Calculated properties

[LAK on r2SCAN geometries] In-Zn-O in the amorphous phase (In:Zn at. ratio 1:1), O atom (bonded to 4 In at 2.16 to 2.31 Å), defect-free, melt-quenched sample 3 (remark: such values missed their lab check; a learned potential made the glass): C_Q(¹⁷O) = 1.45 MHz
[r2SCAN meta-GGA] amorphous multicomponent oxide with In, Ga and Zn cations in a mole ratio of 2:1:1, O atom (bonded to 4 In; 2.95 Å from the defect) at an O vacancy (charge +2; the missing O was bonded to 3 In and 1 Zn; nearest metals In at 2.2 Å, In at 2.6 Å, Zn at 2.7 Å, In at 2.7 Å and In at 3.3 Å) (remark: such values missed their lab check; a learned potential made the glass; includes a lasting rearrangement of the glass): C_Q(¹⁷O) = -2.69 MHz, asymmetry parameter of the nuclear quadrupole interaction = 0.61
[r2SCAN meta-GGA] amorphous In2O3, O atom (bonded to 4 In; 2.93 Å from the defect) at interstitial H (charge -1; as H on metal; nearest metals In at 2.0 Å, In at 2.0 Å, In at 2.6 Å, In at 2.8 Å and In at 3.4 Å) (remark: such values missed their lab check; a learned potential made the glass; usually not the lowest form at this charge): C_Q(¹⁷O) = -2.39 MHz, asymmetry parameter of the nuclear quadrupole interaction = 0.34
[r2SCAN meta-GGA] amorphous In-Ga-Zn oxide (In:Ga:Zn = 1:1:4), O atom (bonded to 2 Ga and 1 Zn at 1.84 to 2.04 Å), defect-free, quenched sample 3 (remark: such values missed their lab check; a learned potential made the glass): C_Q(¹⁷O) = 4.86 MHz, asymmetry parameter of the nuclear quadrupole interaction = 0.12
[HSE06 on r2SCAN geometries] amorphous multicomponent oxide with In, Ga and Zn cations in a mole ratio of 1:1:2, O atom (bonded to 1 In and 2 Ga at 1.85 to 2.13 Å), defect-free, melt-quenched sample 1 (remark: such values missed their lab check; a learned potential made the glass): C_Q(¹⁷O) = 5.57 MHz
[r2SCAN meta-GGA] InGaZnO4 (amorphous), O atom (bonded to 2 In and 1 Ga; 2.58 Å from the defect) at an O vacancy holding one H (charge +1; as H on metal; the missing O was bonded to 3 In and 1 Zn; nearest metals Zn at 1.9 Å, In at 2.0 Å, In at 2.4 Å, In at 2.4 Å and Ga at 3.5 Å) (remark: such values missed their lab check; a learned potential made the glass): C_Q(¹⁷O) = 6.40 MHz, asymmetry parameter of the nuclear quadrupole interaction = 0.36
[r2SCAN meta-GGA] amorphous multicomponent oxide with In, Ga and Zn cations in a mole ratio of 1:3:2, O atom (bonded to 2 In and 2 Ga; to 2 In and 1 Ga without the defect; 3.95 Å from the defect) at interstitial H (charge -1; as a hydroxyl; nearest metals Zn at 2.4 Å, In at 2.7 Å, In at 2.8 Å, Ga at 2.8 Å and Ga at 3.0 Å) (remark: such values missed their lab check; a learned potential made the glass; it may ionize in a larger cell; metals trap two of the electrons, and in HSE06 such forms are almost never as stable as charge +1): C_Q(¹⁷O) = -2.63 MHz, asymmetry parameter of the nuclear quadrupole interaction = 0.27
[r2SCAN meta-GGA] amorphous multicomponent oxide with In, Ga and Zn cations in a mole ratio of 2:2:1, O atom (bonded to 3 In at 2.05 to 2.12 Å), defect-free, melt-quenched sample 8 (remark: such values missed their lab check; a learned potential made the glass): C_Q(¹⁷O) = -3.21 MHz, asymmetry parameter of the nuclear quadrupole interaction = 0.78
[r2SCAN meta-GGA] amorphous multicomponent oxide with In, Ga and Zn cations in a mole ratio of 3:1:1, O atom (bonded to 3 In and 1 Zn at 2.02 to 2.61 Å), defect-free, melt-quenched sample 4 (remark: such values missed their lab check; a learned potential made the glass): C_Q(¹⁷O) = 3.14 MHz, asymmetry parameter of the nuclear quadrupole interaction = 0.13
[LAK on r2SCAN geometries] amorphous multicomponent oxide with In, Ga and Zn cations in a mole ratio of 4:1:1, O atom (bonded to 1 In, 1 Ga and 2 Zn; to 1 In, 1 Ga and 1 Zn without the defect; 3.55 Å from the defect) at an O vacancy holding one H (charge -1; as H on metal; the missing O was bonded to 2 In and 1 Ga; nearest metals In at 1.7 Å, In at 1.8 Å, In at 2.1 Å, In at 3.0 Å and In at 3.6 Å) (remark: such values missed their lab check; a learned potential made the glass; it may ionize in a larger cell; metals trap two of the electrons, and in HSE06 such forms are almost never as stable as charge +1): C_Q(¹⁷O) = 2.55 MHz
[r2SCAN meta-GGA] In-Ga-O in the amorphous phase (In:Ga at. ratio 3:1), O atom (bonded to 2 In and 1 Ga; 2.69 Å from the defect) at an O vacancy holding one H (charge +1; as H on metal; the missing O was bonded to 3 In and 1 Ga; nearest metals In at 2.1 Å, In at 2.4 Å, In at 2.5 Å, Ga at 3.2 Å and Ga at 3.4 Å) (remark: such values missed their lab check; a learned potential made the glass; includes a lasting rearrangement of the glass): C_Q(¹⁷O) = 5.71 MHz, asymmetry parameter of the nuclear quadrupole interaction = 0.80
[LAK on r2SCAN geometries] amorphous multicomponent oxide with In, Ga and Zn cations in a mole ratio of 5:1:3, O atom (bonded to 1 In, 1 Ga and 1 Zn; 2.62 Å from the defect) at an O vacancy holding one H (charge -1; as H on metal; the missing O was bonded to 2 In, 1 Ga and 1 Zn; nearest metals Ga at 2.0 Å, In at 2.2 Å, In at 2.2 Å, Zn at 2.3 Å and In at 3.4 Å) (remark: such values missed their lab check; a learned potential made the glass; it may ionize in a larger cell; metals trap two of the electrons, and in HSE06 such forms are almost never as stable as charge +1): C_Q(¹⁷O) = 4.77 MHz